Computed values

[r2SCAN] AuAl in Pnma: volume = 17.2 Å³/atom
[r2SCAN] CoAlGe in P4/nmm, +2% biaxial strain in the (110) plane: volume = 14.4 Å³/atom